Computed values

* Sc3RuPd2Ge3 (space group Amm2): r2SCAN quadrupole coupling size (Pd) 59.7 MHz, highest NQR line (Pd) 16.2 MHz